Crystal; System; Method; Remark; Solute segregation energy, referenced to a substitutional site in bulk Cu (negative values favour segregation) [eV]
Zn solute in the Σ19 (331)/[11̄0] symmetrical tilt grain boundary of fcc Cu; substituting for Cu on the boundary plane, one solute atom per 1.11 nm²; DFT-r2SCAN; this method missed its lab check; -0.07